Computed values

At the r2SCAN+rVV10 level, the band of the O-H stretch of weakly hydrogen-bonded OH bonded to Si (the lower in wavenumber of 2 such; 2 modes per cell) at the reacting site before the step O-H* + SiPh(OMe)3 → O-SiPh(OMe)2* + MeOH on α-cristobalite SiO2(101) with a single-silanol density of 4.9 nm⁻² (1.6 nm² per periodic cell) shows a mean length of the bonds involved in the stretch of 0.968 Å, a Cartesian spring constant between the bonded atoms along the internuclear axis of 47.1 eV/Å² and a hydrogen-bonding distance r(H···O) of 2.30 Å.